Simulation summary

| compound | symmetry | system | method | a_iso(¹⁴N) [MHz] | nitrogen-14 anisotropic hyperfine parameter (A∥ − a)/2 [MHz] | quadrupolar coupling constant CQ for nitrogen-14 [MHz] | spin-up minus spin-down electron count in the atom's Voronoi cell [electrons] |
|---|---|---|---|---|---|---|---|
| β-Si3N4 | P63/m | Fe on Si's site, charge -1, spin 5/2, about Cs symmetry, nucleus: N with 2 Si at 1.69 Å and 1 Fe at 1.90 Å, 1.9 Å from the atom with the most spin | DD-PBE0 on HSE06 geometries | 5.88 | -0.85 | -1.42 | 0.170 |
| wurtzite GaN | P63mc | N on Ga's site, charge +1, spin 1/2, about C3v symmetry, nucleus: N with 3 Ga at 1.87 Å, 2.5 Å from the atom with the most spin | PBEsol on HSE06 geometries | 28.3 | 10.2 | -0.52 | 0.217 |